With r²SCAN+rVV10, we obtain for C₁₂H₂₂Br₂MgN₁₀O₆ [P1̄, triclinic] a ⟨q_Bader⟩(Mg) of 1.78 e, a ⟨q_Bader⟩(C) of 0.36 e, a ⟨q_Bader⟩(O) of -1.30 e, a ⟨q_Bader⟩(N) of -0.64 e, a ⟨q_Bader⟩(H) of 0.44 e and a ⟨q_Bader⟩(Br) of -0.73 e.

Calculations on C₂₀H₁₄N₂O₂ [P2₁/c, monoclinic] with HSE06 yield a calculated E_gap of 2.23 eV.